First-principles data

DFT-LDA predicts that the (11-20) surface of Y2BiTe (R-3m) (10.9 Å film) has a near-Fermi-level density of states (DOS, window half-width ≈ 0.2 eV) of 0.561 states/eV per atom.

PET-OMat-S (machine-learned potential) predicts that a neutral Ge(Co) center in Co₃Ga₃Ge (No. 166) (28-atom supercell, referenced to the pure elements) has a formation energy of 2.28 eV.

WC gives Pd6Cu6InSn2 (C2/m) a near-Fermi-level density of states (DOS, window half-width ≈ 0.4 eV) of 0.394 states/eV per atom.

DFT-LDA gives a neutral V(I) center (site 2 of 3) in CuI₃ (No. 2) (32 atoms per supercell) a near-Fermi-level density of states (DOS, window half-width ≈ 0.4 eV) of 0.657 states/eV per atom.

rVV10 gives an As(S) center (site 2 of 4) in SnBi₄S₇ (No. 164) (on 1 of 21 sublattice sites) (remark: doubtful) a net magnetic moment of the simulation cell (spin only) of 0.331 μ_B and a highest spin moment of any atom of 0.044 μ_B.

EAM (force field) gives Co₃Ni₂Ag (No. 187) a second-order elastic constant C44 of 38.43 GPa, a ν_VRH of 0.350, an isotropic aggregate V_P of 4.725 km s⁻¹, a shear sound speed (polycrystalline) of 2.272 km s⁻¹ and a θ_D^el of 329.9 K.

r2SCAN meta-GGA predicts that a neutral V(O) center (3-fold site) in Ca₅Bi₃O₁₂ (No. 189) (40-atom supercell, referenced to the pure elements) has a formation energy of 2.02 eV.

r2SCAN+SOC gives a Si(C) center in Hf₄C₂SbTe (No. 187) (on 1 of 8 sublattice sites) a substitution energy of 1.73 eV.

HSE06 hybrid DFT predicts that a tetragonal CsAgCl₂(100) slab (slab thickness = 12.4 Å) has a calculated direct band gap of 4.100 eV.

WC gives Nb substituting for Si in Cu2CdSiS4 (Pmn21) (1 in 4) a net magnetic moment of the simulation cell (spin only) of 0.999 μ_B and a highest spin moment of any atom of 0.573 μ_B.

HSE06 hybrid DFT gives a Bi(Sb) center (site 2 of 2) in ordered AlP₀.₅Sb₀.₅ (No. 160) (on 1 of 8 sublattice sites) a calculated maximum gap around the Fermi energy of 0.900 eV and a calculated highest occupied to lowest unoccupied eigenvalue gap of 0.900 eV.

HSE06 hybrid DFT predicts that a Cl(Se) center in TiSn₃S₆Se₂ (No. 166) (on 1 of 4 sublattice sites) (remark: doubtful: it includes the strain energy of another functional's geometry) has a substitution energy of -0.53 eV.